Simulation summary

A neutral Co vacancy in MnCoGa2 (space group I4/mmm) (32-atom cell) was studied in PBEsol, where its D(E) averaged from about 0.4 eV below to about 0.4 eV above E_F equals 0.723 states/eV per atom, its spin polarisation of the electronic states near the Fermi level equals -0.87 %, its total spin magnetic moment of the cell equals 1.323 Bohr magnetons and its maximum atom-resolved spin moment equals 2.692 Bohr magnetons.
W incorporated on the Ta sublattice (W(Ta)) in L12 TaIr3 (sublattice concentration 1/8) was studied in PBEsol, where its D(E) averaged from about 0.4 eV below to about 0.4 eV above E_F equals 0.379 states/eV per atom.
Within HSE06, Cr incorporated on the Si sublattice (Cr(Si)) in Cr3Si-type trimolybdenum silicide (sublattice concentration 1/8) is found to have a D(E) averaged from about 0.4 eV below to about 0.4 eV above E_F of 0.398 states/eV per atom, a spin polarisation of the electronic states near the Fermi level of 2.83 %, a total spin magnetic moment of the cell of 3.652 Bohr magnetons and a maximum atom-resolved spin moment of 3.298 Bohr magnetons.
Within r2SCAN, monoclinic La4 P1 Pd1 S1 Se1 (space group P2/m, monoclinic) is found to have a D(E) averaged from about 0.4 eV below to about 0.4 eV above E_F of 0.636 states/eV per atom, a shear modulus (VRH average) of 31.48 GPa, an aggregate Young's modulus Y (VRH) of 82.41 GPa, a mixing enthalpy with respect to P2/m La4PdPS2 and P2/m La4PdPSe2 of 1.530 meV atom⁻¹, a ν_VRH of 0.309 and a polycrystalline longitudinal sound velocity of 4.340 km s⁻¹.